DFT results

tetragonal Ti5Co4Au (space group P4/mmm) was studied in DFT (r2SCAN) (remark: metallic, and in good metals electrons carry most of the heat), where its K/μ equals 2.18, its v_l equals 5.65 km/s, its S-wave velocity V_S equals 3.02 km/s, its average sound velocity equals 3.37 km/s, its T_D equals 416 K and its minimum lattice contribution to the thermal conductivity equals 1.1 W m⁻¹ K⁻¹.